F diffusion in bulk hcp Ru
functional: RPBE
remark: the same calculation in r2SCAN missed its lab check
activation energy for diffusion (including any defect formation energy): 1.95 eV

wurtzite GaN in P63mc, Si on Ga's site next to Zn on Ga's site, charge 0, atom: N with 1 Si at 1.74 Å, 2 Ga at 1.96 to 1.97 Å and 1 Zn at 2.10 Å, 1.7 Å from the defect
functional: r2SCAN ΔSCF
remark: such values missed their lab check
N 1s core-electron binding energy shift (ΔCEBE) relative to the pristine lattice: 0.05 eV
initial-state term of ΔE_B(N 1s) (defective minus perfect crystal): -0.10 eV
final-state contribution to the N 1s core-level shift relative to the perfect crystal: 0.15 eV

metal-ferroelectric-metal stack of (111)-oriented Pca2_1 Hf0.5Zr0.5O2 and Ir(111) electrodes at zero bias, 6 cation planes thick, ordered alloy, fcc Ir strained to fit the film, abrupt single-domain model, polarization counted from cubic fluorite, with 1/2 N added for each outermost cation at its top interface, polarized toward the top interface, at the interface that the polarization points toward
functional: r2SCAN+rVV10
remark: not checked against measurements
maximum vertical offset Δz of the film's O from its outermost cations (positive toward the electrode): 0.92 Å

amorphous indium gallium zinc oxide with an atomic ratio of In:Ga:Zn = 1:1:2, O atom (bonded to 2 Ga and 2 Zn; 3.91 Å from the defect) at an O vacancy with one H 3.1 Å away (charge -1; as H on metal; the missing O was bonded to 2 Ga and 1 Zn; the metals nearest to the vacant site are In at 1.8 Å, Zn at 2.1 Å, Ga at 2.7 Å, In at 3.0 Å and Ga at 3.1 Å)
functional: r2SCAN meta-GGA
remark: such values missed their lab check; a learned potential made the glass; it may ionize in a larger cell; metals trap two of the electrons, and in HSE06 such forms are almost never as stable as charge +1
NQCC C_Q for ¹⁷O: -1.54 MHz
quadrupolar asymmetry: 0.69

first transition state in the aqueous cleavage of the Si-O bond of Si(OH)F2-OH by H2PO4⁻, 3 further explicit waters, etchant at 1 mol/L, associative path; at this point: Si-O forms
functional: B3LYP-D4/C-PCM
silicon–oxygen separation along the bond to the leaving group: 1.637 Å
magnitude of the unstable-mode frequency: 123 cm^-1
silicon–oxygen separation along the forming bond: 2.284 Å
∠(forming bond, bond to LG): 82 °

tetragonal hafnium silicate (HfSiO4) in No. 141, H_i-La_Hf, charge +2, spin 1, about C1 symmetry, nucleus: Si with 4 O at 1.60 to 1.65 Å, 1.65 Å from the atom with the most spin
functional: r2SCAN on HSE06 geometries
remark: the defect's images may have set the spin's place; the isotropic part lacks core polarization
isotropic hyperfine interaction with the ²⁹Si nucleus: 12.0 MHz
silicon-29 dipolar hyperfine coupling constant (A∥ − A_iso)/2: -0.36 MHz

gas-phase abstraction Cu(P(CH3)3)(acac) + OH → Cu(CH3C(O)CHC(CH2)O)(P(CH3)3) + H2O, acac: acetylacetonate
functional: r2SCAN-D4//ωB97X-D3(BJ)
remark: the same calculation in ωB97M-V missed its lab check on activation energies
Δ‡H at 298 K (doublet PES, referenced to separated reactants): -37.9 kJ mol⁻¹

monoclinic zirconia in No. 14, point defect Re_Zr, charge +3, atom: Zr with 7 O at 2.04 to 2.31 Å, 4.0 Å from the defect
functional: PBEsol ΔSCF on r2SCAN geometries
remark: such values missed their lab check, which had only other elements
Zr 3d core-electron binding energy shift (ΔCEBE) relative to the pristine lattice: 0.66 eV

reaction IrCp(CO)2* → Ir(cyclo[CCHCHCHCH])(CO)2* + H* on Ir(111) precovered with 3.7 NH per nm², simulation cell of 1.61 nm² in the surface plane
functional: r2SCAN+rVV10//rev-vdW-DF2
remark: the same calculation in rev-vdW-DF2 missed its lab check on clean surfaces' barriers; the layer has a lower arrangement that the search missed; the layer rearranges into a higher form than its reference, and a lower one may exist; the search may have missed a lower arrangement of the layer
transition-state energy referenced to the vapour-phase reactant: -2.64 eV
transition-state energy relative to that on the clean surface, both referenced to the gas phase: 0.82 eV

polar Pca2₁ ZrO2 containing Lu on 6.25% of cation sites together with compensating O-site vacancies on 1.56% of O sites, (001) film, in-plane biaxial strain 0%, a single quasi-random Zr30Lu2O63 configuration, best (lowest) unconstrained path found for reversing P in 32 f.u.
functional: HSE06 on r2SCAN+rVV10 geometries
remark: not checked against measurements
transition-state energy for polarization switching, relative to the initial polar state: 28.7 meV per formula unit

reactant complex of the gas-phase ligand exchange Mo(N(CH3)2)4 + SiH2I2 → Mo(N(CH3)2)3I + SiH2IN(CH3)2, S = 0
functional: ωB97M-V//ωB97X-D3(BJ) (ωB97X-V for some structures)
remark: not checked against measurements
298 K enthalpy referenced to the isolated reactants: -45.0 kJ mol⁻¹

cubic boron nitride, point defect Cr_i, at the global minimum of its migration energy profile
functional: HSE06 hybrid DFT
remark: not checked against measurements
algebraically smallest eigenvalue of P_ij, the elastic dipole tensor, in the 0 charge state (positive if the crystal expands): 22.9 eV
second-largest principal component of the elastic dipole tensor for charge state 0 (positive if the defect expands the lattice): 38.1 eV
highest principal component of the elastic dipole tensor, P_max (charge state 0, positive for expansion of the host): 63.3 eV

clean GaAs(111)B(2×2) slab, reaction Zn(C2H5)2(g) → ZnC2H5* + C2H5* (dissociative adsorption) at two atoms of one trimer (bare As and bare As), 1.66 nm² slab cell
functional: r2SCAN+rVV10
remark: this method missed its lab check on barriers
E_a from the adsorbed state: 0.65 eV
TS energy vs. separated reactants: 0.13 eV
backward reaction barrier: 1.39 eV
energetic span of the reaction path (largest rise from any state to a later one): 0.65 eV

reaction iPr-dad* → CH3CH(CH2)NCHCHNCH(CH3)CH3* + H* on Al-terminated NiAl(100), iPr-dad: 1,4-diisopropyl-1,4-diazabutadiene
functional: optB88-vdW//rev-vdW-DF2
remark: not checked against measurements
reaction energy for separately adsorbed reactants and products: -0.60 eV

hexagonal molybdenum phosphide (MoP) in No. 187, point defect Rh_P
functional: RPBE on r2SCAN geometries
remark: not checked against measurements
solution energy of Rh relative to bulk Rh and bulk P: 3.29 eV

perovskite BaTiO3:Na,Ta (1 Na_Ba + 1 Ta_Ti per 8 f.u.), SQS, no configurational averaging, zero stress, space group: Cm
functional: r2SCAN+rVV10
remark: not checked against measurements
calculated band gap: 2.64 eV

2H-tungsten diselenide, point defect H_i, total magnetic moment 0 μB for q = +1 and 1 μB for q = 0
functional: r2SCAN meta-GGA
offset ΔQ of the potential energy curve minima for charge states +1 and 0: 2.33 amu^½ Å
max. atomic displacement, +1/0: 0.12 Å

single-layer NbOI2 with the NbOI2 structure, +4% uniaxial strain along the metal-oxygen chain axis, other axis clamped, relaxed from a polar start
functional: HSE06 on r2SCAN+rVV10 geometries
remark: not checked against measurements
calculated band gap: 2.12 eV

gaseous Co(CH3NC(CH2)NCH3)(Me-amd), Me-amd: N,N'-dimethylacetamidinate
functional: ωB97M-V//ωB97X-D3(BJ)
remark: a ground state's spin is unsure
ground-state spin multiplicity: 5

amorphous In-Zn oxide (In:Zn = 1:3), O atom (bonded to 4 Zn; 3.70 Å from the defect) at interstitial H (charge -1; as a hydroxyl; nearest metals In at 2.4 Å, In at 2.5 Å, Zn at 2.6 Å, Zn at 2.8 Å and In at 3.0 Å)
functional: HSE06 on r2SCAN geometries
remark: such values missed their lab check; a learned potential made the glass; it may ionize in a larger cell; metals trap two of the electrons, and in HSE06 such forms are almost never as stable as charge +1
NQCC C_Q for ¹⁷O: 3.25 MHz

β-Ga2O3(010), hydroxylated, terminal OH 5.8 nm⁻², bridging OH 5.8 nm⁻², reaction O-H* + Zr(NMe2)4 → O-Zr(NMe2)3* + HNMe2 (first ligand exchange), 1.37 nm² slab cell
functional: r2SCAN+rVV10
remark: not checked against measurements; a surface atom is also pulled from its site; other bonds change too
reaction energy from separated reactants to separated products: -1.72 eV
E_des (product): 0.97 eV

organosilicate glass (SiCOH) with one methyl group to three Si (modelled as Si30C10O55H30), reaction Si-O + CH3OH → Si-OCH3 + H-O of one molecule with one Si-O bond, at one 1.62 Å bond picked as typical, with the attacked Si bonded to 4 O, and the leaving O to 2 Si at an angle of 136° to the bond, in the product
functional: r2SCAN+rVV10
remark: the glass is a bond-switching model
leaving-group distance d(Si–O_lg) at the attacked Si: 3.64 Å
r(Si_attacked–O_molecule): 1.62 Å
distance between the O of the molecule and the transferred H: 1.49 Å
distance between the leaving O and the transferred H: 0.99 Å

alpha-alumina in No. 167, Zn_Al-C_Al, defect charge +3, electron spin 3/2, point symmetry ~C3
functional: DD-PBE0 on HSE06 geometries
remark: a state with opposed spins is lower; the ground state is unsure
total spin-up minus spin-down population of the Al atoms: -0.05 electrons
total spin-up minus spin-down population of the C atoms: 0.00 electrons
total spin-up minus spin-down population of the O atoms: 3.04 electrons
total spin-up minus spin-down population of the Zn atoms: 0.00 electrons

Be and Ti co-doped wurtzite AlN (8.33% and 8.33% of cation sites, respectively), unstressed, one Al40Be4Ti4N48 SQS, uniform polarity inversion across the flat-layer hexagonal state
functional: DFT (PBEsol)
remark: not checked against measurements
transition-state energy for polarization switching, relative to the initial polar state: 128.4 meV per formula unit
end-point energy difference of the switching path (final minus initial) at fixed dopant arrangement: -2.3 meV per formula unit
spontaneous polarization P_s (half the switched charge along c): 130.3 μC/cm2